Formula & Space group & Functional & Cell volume per atom [Å3/atom] \\
\hline
tetragonal ordered Mg$_{0.5}$Hg$_{0.5}$PbSe$_{2}$ & I$\bar{4}$2m, #121 & PET-OMat-S (machine-learned potential) & 34.5 \\
monoclinic Ag$_{3}$Au$_{5}$Ca$_{2}$P$_{4}$ & Pm, #6 & r2SCAN & 19.0 \\
Ca2ScSbO6 & P21/c & HSE06 & 12.1 \\
monoclinic ordered Ga$_{0.4}$Al$_{0.6}$P$_{0.2}$Sb$_{0.6}$As$_{0.2}$ & C2, #5 & r2SCAN & 26.0 \\
cubic Cu$_{4}$PdPt$_{3}$ & Im$\bar{3}$m, #229 & PET-OMAD-S (machine-learned potential) & 13.1 \\
monoclinic CaPb$_{2}$S$_{2}$SnTe$_{2}$ & P2/m, #10 & MACE-MPA-0 (machine-learned potential) & 30.5 \\
cubic I$_{6}$MnRb$_{2}$ & Fm$\bar{3}$m, #225 & WC & 36.2 \\
Rb2Cd2OSeS & P-1 & HSE06 & 26.8 \\
rhombohedral PtSe$_{6}$Sn$_{2}$ & R$\bar{3}$, #148 & vdW-DF3-opt2 & 24.3 \\
Ca3Sn5 & Cmcm & PBEsol & 27.1 \\
tetragonal Ir$_{3}$Zn & I4/mmm, #139 & r²SCAN+D3(BJ) & 13.8 \\
Sr3MgIn & Cmcm & r2SCAN & 38.8 \\
monoclinic ordered Cs$_{0.5}$Rb$_{0.5}$KPtTe$_{2}$ & C2, #5 & HISS & 35.0 \\
orthorhombic Co$_{2}$SnZr$_{2}$ & Cmmm, #65 & r²SCAN+rVV10 & 17.2 \\
monoclinic B$_{2}$CS$_{3}$Zr$_{6}$ & C2/m, #12 & PBEsol & 15.6 \\
monoclinic ordered Cd$_{0.2}$Zn$_{0.8}$S$_{0.4}$Te$_{0.6}$ & Cm, #8 & PBEsol & 25.2 \\